{"compound": "a-InGaZnO₄ obtained at a quenching rate of 3 K ps⁻¹", "system": "In atom (bonded to 6 O at 2.09 to 2.40 Å), sample 3, generated by quenching, no defect introduced", "method": "r2SCAN with semicore states", "remark": "such values missed their lab check, which had only other elements; a learned potential made the glass", "quadrupole coupling C_Q of ¹¹⁵In [MHz]": 217}